Calculated properties

compound	system	theory	remark	long-range diffusion barrier relative to the most stable site, q = +1 [eV]
interstitial H in amorphous In-Hf-Zn oxide (In:Hf:Zn = 3:1:2)	145-atom sample no. 5	HISS	a learned potential made the glass; the activation energy is too high, to judge by measurements on In-Ga-Zn oxides	1.33
interstitial H in amorphous In-Ga-Mg oxide (In:Ga:Mg = 1:1:1)	154-atom sample no. 1	HSE06 (relaxed in HSE06)	a learned potential made the glass; the activation energy is too high, to judge by measurements on In-Ga-Zn oxides; corrected for the glass's own relaxation	1.56
hydrogen interstitial (H_i) in a-In-Sn-Zn-O with In:Sn:Zn = 4:1:1	simulation cell of 150 atoms, sample ID 5	DFT (r2SCAN)	a learned potential made the glass; the activation energy is too high, to judge by measurements on In-Ga-Zn oxides	1.36
hydrogen interstitial (H_i) in a-In-Ga-Sn-O with In:Ga:Sn = 4:1:1	simulation cell of 155 atoms, sample ID 4	DD-PBE0	a learned potential made the glass; the activation energy is too high, to judge by measurements on In-Ga-Zn oxides	1.62
hydrogen interstitial (H_i) in a-In-Ga-Zn-O with In:Ga:Zn = 2:2:1	simulation cell of 168 atoms, sample ID 8	DD-PBE0	a learned potential made the glass; the activation energy is too high, to judge by measurements	1.07
hydrogen interstitial defect in a-In-Mg-O, In/Mg = 5/1	simulation cell of 145 atoms, sample ID 2	HSE06 (relaxed in HSE06)	a learned potential made the glass; the activation energy is too high, to judge by measurements on In-Ga-Zn oxides	1.51
interstitial hydrogen in amorphous SnO₂	average over samples	HSE06 (relaxed in HSE06)	a learned potential made the glass; the activation energy is too high, to judge by measurements on In-Ga-Zn oxides	1.32
hydrogen interstitial defect in a-In-Si-O, In/Si = 14/1	simulation cell of 152 atoms, sample ID 2	HISS	a learned potential made the glass; the activation energy is too high, to judge by measurements on In-Ga-Zn oxides	1.33